First-principles data

Crystal  Case  Theory  Remark  EB(Cl 2p3/2) − EB(Cl 2p3/2, Cl bonded to Ge in GeCl4 gas) [eV]
a-HfO2 (6.7 OH/nm²)  Cl atom (bonded to Ge, and to Hf of the surface) of intact adsorbed GeCl4, coverage 0.84 per nm²  PBEsol ΔSCF on r²SCAN+rVV10 geometries  not checked against measurements; one small patch, and a learned potential made the glass; at best metastable, as a reacted form is lower  -3.42